Simulation summary

PBE0-D3(BJ) on r2SCAN+rVV10 geometries run on GeSe2 with an amorphous structure, one CO molecule, at the bottleneck of one simulation cell, centered 2.44 Å from the nearest atom of the unperturbed glass, shortest guest–host contact C···Se 2.56 Å (remark: not checked against measurements; a learned potential made the glass; a lower path may be missing) finished: permeation energy barrier ΔE_perm (top of the easiest pathway through the glass, with the free gas as zero) = 0.79 eV